DFT results

CuNb2F14 (#5) by r2SCAN+rVV10 (remark: the magnetic order is undecided) => net magnetization 0.1 μB/atom